Simulation summary

HSE run on Cs2KAu3C6 [C2/m] finished: calculated energy band gap = 2.96 eV
TM run on Y4AsSe3 [I4/mmm], Bi_Y defect (next to 2 As and 4 Se), 1-in-16 replacement (remark: doubtful: it includes the strain energy of another functional's geometry) finished: ΔE_sub = 4.23 eV
r²SCAN run on SrCa8Bi6 [R-3], (0001)-oriented surface, 14.5 Å thick finished: EA = 2.13 eV
HSE run on MgZrSb, (001) film, around 7 Å in thickness, indices relative to the ordered structure's axes, outermost Mg exchanged for Lu finished: calculated energy band gap = 0.00 eV
MACE-MPA-0 (machine-learned potential) run on RbCo2Se2 [I4/mmm] finished: volume = 21.5 Å3/atom
SevenNet-l3i5 (machine-learned potential) run on SrCu2As2 [P4/nmm], (100)-oriented surface, 6.4 Å thick finished: surface energy per unit area = 0.56 J/m2
PET-OMat-S (machine-learned potential) run on Au4InP10 [R3m], neutral Au vacancy (3-fold site), 30-atom cell, from the pure elements finished: formation energy E_f = 1.25 eV
vdW-DF2 run on La4Se3SO4 [Cm] finished: electron band mass = 0.46 m_e
r²SCAN run on SrCa8Pd6 [R-3] finished: D(E) averaged from about 0.4 eV below to about 0.4 eV above EF = 0.436 states/eV per atom
r²SCAN run on LaNi9In2 [P4/mbm] finished: volume = 13.8 Å3/atom
MACE-MPA-0 (machine-learned potential) run on Mg5Zn2In [Fmmm], V_Mg[0] defect (4-fold site), pure-element reservoirs, 32-atom supercell finished: formation energy E_f = 1.00 eV
HSE run on CaAg2TeSe4 [Imma], (110)-oriented surface, 11.3 Å thick finished: calculated energy band gap = 0.16 eV